Task: estimate the PBEsol+DMFT at 600 K result for Mg5Mn2O7 [I4/mmm] (double counting: following, kelvin: 600).
Answer: magnetic ions' share of the states at the poorer edge of the gap by DMFT, taken as 0 if there is no gap or a wide band sets it 0.0 %

Task: estimate the PBEsol+DMFT at 600 K with a fixed double counting result for hexagonal CoSe (double counting: fixed, kelvin: 600).
Answer: magnetic ions' share of the states at the poorer edge of the gap by DMFT, taken as 0 if there is no gap or a wide band sets it 0.0 % and mean lasting moment of the Co atoms by DMFT 0.8 μB

Task: estimate the PBEsol+DMFT at 600 K with a fixed double counting result for FeRh$_{2}$Zn [Fm$\bar{3}$m, cubic] (double counting: fixed, kelvin: 600).
Answer: magnetic ions' share of the states at the poorer edge of the gap by DMFT, taken as 0 if there is no gap or a wide band sets it 0.0 %

Task: estimate the PBEsol+DMFT at 600 K with a fixed double counting result for VCoAsTe [P3m1, trigonal] (double counting: fixed, kelvin: 600).
Answer: magnetic ions' share of the states at the poorer edge of the gap by DMFT, taken as 0 if there is no gap or a wide band sets it 0.0 %

Q: What does PBEsol+DMFT at 600 K give for CaCoF$_{4}$ [I4$_{1}$/a, tetragonal] (double counting: following, kelvin: 600)?
A: The magnetic ions' share of the states at the poorer edge of the gap by DMFT, taken as 0 if there is no gap or a wide band sets it is 93 % and the mean lasting moment of the Co atoms by DMFT is 2.9 μB.

Q: What does PBEsol+DMFT at 600 K give for AgBiCr2O6 [R3] (double counting: following, kelvin: 600)?
A: The magnetic ions' share of the states at the poorer edge of the gap by DMFT, taken as 0 if there is no gap or a wide band sets it is 0.0 %.

Task: estimate the PBEsol+DMFT at 600 K with a fixed double counting result for ScVH4 [P4/mmm] (double counting: fixed, kelvin: 600).
Answer: magnetic ions' share of the states at the poorer edge of the gap by DMFT, taken as 0 if there is no gap or a wide band sets it 0.0 %

Task: estimate the PBEsol+DMFT at 600 K with no U on the anions result for NaNi$_{2}$O$_{4}$ [C2/m, monoclinic] (double counting: following, kelvin: 600).
Answer: magnetic ions' share of the states at the poorer edge of the gap by DMFT, taken as 0 if there is no gap or a wide band sets it 0.0 %

Q: What does PBEsol+DMFT at 600 K with a fixed double counting give for YCo5 [P6/mmm]?
A: The magnetic ions' share of the states at the poorer edge of the gap by DMFT, taken as 0 if there is no gap or a wide band sets it is 0.0 % and the mean lasting moment of the Co atoms by DMFT is 0.7 μB.

Q: What does PBEsol+DMFT at 300 K with a fixed double counting give for CoNi$_{14}$In$_{7}$ [Amm2, orthorhombic] (double counting: fixed, kelvin: 300)?
A: The magnetic ions' share of the states at the poorer edge of the gap by DMFT, taken as 0 if there is no gap or a wide band sets it is 0.0 %.

Task: estimate the PBEsol+DMFT at 600 K with a fixed double counting result for VCoNi$_{5}$ [Cm, monoclinic] (double counting: fixed, kelvin: 600).
Answer: magnetic ions' share of the states at the poorer edge of the gap by DMFT, taken as 0 if there is no gap or a wide band sets it 0.0 %

Q: What does PBEsol+DMFT at 600 K give for LiRuO3 [R-3] (double counting: following, kelvin: 600)?
A: The magnetic ions' share of the states at the poorer edge of the gap by DMFT, taken as 0 if there is no gap or a wide band sets it is 54 %.

Task: estimate the PBEsol+DMFT at 600 K with J = 0.62 eV and a fixed double counting result for YCrFeSi2 [I-4m2] (j: 0.62, double counting: fixed, kelvin: 600).
Answer: magnetic ions' share of the states at the poorer edge of the gap by DMFT, taken as 0 if there is no gap or a wide band sets it 0.0 %

Q: What does PBEsol+DMFT at 600 K with a fixed double counting give for RbMgMnSb$_{2}$ [I$\bar{4}$m2, tetragonal] (double counting: fixed, kelvin: 600)?
A: The magnetic ions' share of the states at the poorer edge of the gap by DMFT, taken as 0 if there is no gap or a wide band sets it is 0.0 %.

Q: What does PBEsol+DMFT at 600 K with a fixed double counting give for ScFe$_{2}$Co$_{3}$ [P6/mmm, hexagonal] (double counting: fixed, kelvin: 600)?
A: The magnetic ions' share of the states at the poorer edge of the gap by DMFT, taken as 0 if there is no gap or a wide band sets it is 0.0 %.

Q: What does PBEsol+DMFT at 600 K give for cubic perovskite SrCoO3 [Pm-3m] (double counting: following, kelvin: 600)?
A: The magnetic ions' share of the states at the poorer edge of the gap by DMFT, taken as 0 if there is no gap or a wide band sets it is 0.0 %.